Formula; Space group; System; Theory; Result
CV2; P-3m1; +2% uniaxial strain along [0001]; r²SCAN; average Poisson strain -0.327 %
InGa4P3As2; I-4m2, no. 119; -; LDA; wavenumber of the lowest-lying optical phonon at the Brillouin zone centre (negative if imaginary) 47.87 cm^-1